Simulation summary

HSE06 on r2SCAN geometries run on a-InGaZnO4 (low density, 5.53 g/cc), Ga atom (bonded to 4 O; 2.07 Å from the defect) at an O vacancy (charge +2; the missing O was bonded to 3 In and 1 Ga; nearest metals Ga at 2.1 Å, In at 2.3 Å, In at 2.6 Å, In at 2.6 Å and Ga at 3.3 Å) (remark: such values missed their lab check; a learned potential made the glass; includes a lasting rearrangement of the glass) finished: quadrupole coupling C_Q of ⁷¹Ga = 24.6 MHz